DFT results

Si substituting for Ir at the Σ5 (310)[001] symmetric tilt grain boundary in CsCl-type IrAl, substituting for Ir 2.1 Å from the boundary plane, one solute atom per 0.85 nm² / r2SCAN (remark: not checked against measurements) / energy of the segregated solute minus that of the solute on a substitutional site in bulk IrAl -0.88 eV